Simulation summary

GeSi₂O₆ (space group C2) was studied in DFT-r2SCAN, where its bulk modulus equals 42 GPa.
ZrHfSeS₅ (space group Pm) was studied in DFT-HSE06, where its calculated least direct gap equals 1.84 eV and its calculated band gap with spin-orbit coupling equals 1.62 eV.
Within DFT-HSE06, ZnK₂GeTe₄ (space group I4̄2m) is found to have a calculated band gap of 1.01 eV.
P at an interstitial site in cristobalite-like GeSe₂ (space group I4̄2d) was studied in the study of a defect (r2SCAN+rVV10, against HSE06's band edges), where its defect's formation energy in mid-gap, under the growth that favours it equals 1.78 eV and its interstitial's formation energy in mid-gap, from its element equals 1.78 eV.
Within the study of a defect (r2SCAN, against HSE06's band edges, with one trapped carrier's self-interaction removed), a vacancy on the Na sublattice in Na₄AlHfSi₂O₁₂P (space group Cc) is found to have a defect's formation energy in mid-gap, under the growth that favours it of -0.14 eV.
PdBaS₂ (space group Cmcm) was studied in DFT-HSE06, where its calculated least direct gap equals 1.32 eV and its calculated band gap with spin-orbit coupling equals 1.32 eV.
WTa₇Li₈O₂₄ (space group P1) was studied in DFT-r2SCAN (remark: the magnetic order is undecided), where its largest atomic moment equals 0.32 μB, its magnetisation equals 0.03 T and its lead of parallel spins over the best other order equals -1 meV per magnetic atom.
Nb2W3 (space group I4/mmm) was studied in DFT-r2SCAN, where its bulk modulus equals 258 GPa.